DFT results

formula	symmetry	case	functional	theoretical minimum direct band gap [eV]
lithium tantalum niobium oxide Li2TaNbO6	Amm2, orthorhombic	pressure: 20 GPa	PBE0@PBE	6.031